Compound; Symmetry; Case; Method; Electronic density of states near the Fermi level (within about 0.2 eV) [states/eV per atom]
AgO₈Pd₄(1 1 0) slab; No. 12; 10.4 Å thick film; DFT-HSE06; 0.425